We ran HSE06-D3(BJ)//r2SCAN+rVV10 with a ωB97M-V cluster correction on the reaction N-H* + SiMe2Cl2 → N-SiMe2Cl* + HCl (first ligand exchange) on β-Si₃N₄(0001) surface with 6.0 NH₂/nm² and 6.0 NH/nm² (in-plane supercell area of 1.50 nm²) (remark: not checked against measurements) and found that its E_ads before reaction (negative = bound) is -0.50 eV.